Compound, System, Functional, Remark, Ga 2p BE shift vs. mean Ga BE of the defect-free film [eV]
low-density a-InGaZnO4 model with ρ = 5.24 g·cm⁻³, "Ga atom (neighbours O at 1.81, 1.82 and 1.82 Å; H at 1.72 Å; nearest metal Ga at 3.22 Å; 1.72 Å from the defect) at an O vacancy holding two H (charge +2; as one H on metal and a hydroxyl; the missing O was bonded to 2 Ga and 2 Zn; nearest metals Ga at 1.8 Å, Ga at 1.9 Å, Zn at 2.6 Å, Zn at 3.4 Å and Zn at 3.6 Å)", LAK ΔSCF on r2SCAN geometries, "not checked against measurements; a learned potential made the glass; includes a lasting rearrangement of the glass; without the cell's charged background, about 0.2 eV higher per unit of positive charge", 0.22